Calculated properties

| crystal | symmetry | case | functional | Cu interstitial migration energy E_m (machine learning interatomic potential) [eV] |
|---|---|---|---|---|
| Zr₂Ta₂WC₅ | #194 | ion: Cu, by: interstitial | the learned potential PET-MAD (on structures that it relaxed and DFT didn't) | 2.07 |